Computed values

With r2SCAN meta-GGA, we obtain for 6H-Ba3LuIr2O9 a formation energy of -2.37 eV per atom.
With r²SCAN+rVV10, we obtain for Cs2Hf(BO3)2 (space group #166) a formation energy of -2.86 eV per atom.
Calculations on Ti4Nb2In2C (space group #139) with r2SCAN meta-GGA yield a formation energy of -0.36 eV per atom.
With r2SCAN meta-GGA, we obtain for Ac3Ru2O10 (space group C2/m) a formation energy of -2.46 eV per atom.
Calculations on YbSiF7 (space group #4) with r2SCAN meta-GGA yield a formation energy of -3.73 eV per atom.
With r2SCAN meta-GGA, we obtain for NiRh2Ir (space group #99) a formation energy of 0.02 eV per atom.
With r2SCAN meta-GGA, we obtain for Sc2Fe3Ir (space group R-3m) a formation energy of -0.48 eV per atom.
With r²SCAN+U, we obtain for Sr5Fe4WO15 (space group #12) a formation energy of -2.46 eV per atom.
Calculations on Mn2TeO6 (space group Pbcm) with r²SCAN+U yield a formation energy of -1.67 eV per atom.
Calculations on Sc3HfSn2C2 (space group #156) with r2SCAN meta-GGA yield a formation energy of -0.82 eV per atom.
Calculations on rhombohedral EuMo6S8 with r2SCAN meta-GGA yield a formation energy of -1.06 eV per atom.
With r²SCAN+rVV10, we obtain for Ba2ZnBiAs (space group #36) a formation energy of -0.99 eV per atom.
Calculations on Na4MgGe2Se6 (space group #5) with r2SCAN meta-GGA yield a formation energy of -1.05 eV per atom.
Calculations on C16H16N2O (space group #2) with r²SCAN+rVV10 yield a formation energy of -0.04 eV per atom.
Calculations on Y2CuGe2 (space group C2/m) with r2SCAN meta-GGA yield a formation energy of -0.80 eV per atom.
Calculations on MgNi14Ir (space group #38) with r2SCAN meta-GGA yield a formation energy of 0.02 eV per atom.
Calculations on C13H19NO7 (space group #4) with r²SCAN+rVV10 yield a formation energy of -0.40 eV per atom.
With r2SCAN meta-GGA, we obtain for IrCuZn2 (space group #123) a formation energy of -0.23 eV per atom.
With r2SCAN meta-GGA, we obtain for Cr5FeRh6 (space group Immm) a formation energy of -0.16 eV per atom.
Calculations on KMnSe2 (space group #2) with r²SCAN+rVV10 yield a formation energy of -1.00 eV per atom.
Calculations on YbIrO3 (space group #63) with r2SCAN meta-GGA yield a formation energy of -2.09 eV per atom.
With r2SCAN meta-GGA, we obtain for SrY2Ga6 (space group P6/mmm) a formation energy of -0.68 eV per atom.
With r²SCAN+U, we obtain for Zn2FeNpO6 (space group P-1) a formation energy of -2.20 eV per atom.
With r2SCAN meta-GGA, we obtain for LaRhIr2B2 (space group Cmmm) a formation energy of -0.72 eV per atom.